Simulation summary

[PBEsol at r2SCAN's lattice] zincblende GeSi, O_{i}–Ga_{Si} complex, ordered alloy host, Cs-symmetric defect with charge -1: O–Si bond length at the defect (64-site supercell, single k-point) = 1.626 Å
[r2SCAN+rVV10] β-Si3N4(0001) termination carrying 6.0 OH + 6.0 NH per nm², surface O atom (bonded to Si; accepting 3 H bonds from N; level with the adsorbate-free surface's top heavy atom) beside reacted Ta(NMe2)5 (turned into C10H31N5Ta (with H from the slab, with no bond to the surface)), coverage 0.67 × 10¹⁴ cm⁻² (remark: the surface is metastable, as it has a lower form; other products may be lower): O–Si bond length = 1.58 Å, closest H···acceptor contact distance in hydrogen bonds received from N–H groups = 1.62 Å
[r2SCAN+rVV10] amorphous SiO2 surface at a coverage of 4.1 OH per nm², surface O atom (bonded to Si, and to Zr of the adsorbate; 0.5 Å below the adsorbate-free surface's top heavy atom; one of 3 alike) beside the adsorbed product of the step O-H* + (O)2Zr(C5H5)(NMe2)* → (O)3Zr(C5H5)* + HNMe2 (earlier: ZrCp(NMe2)3 binds at O-H and loses NMe2 as HNMe2, then the grafted group loses NMe2 as HNMe2 to another O-H), coverage 0.69 × 10¹⁴ cm⁻² (remark: one small patch, and a learned potential made the glass; the surface is metastable, as it has a lower form; the product may have lower forms): O–Si bond length = 1.61 Å, oxygen–zirconium bond distance to the adsorbate = 2.00 Å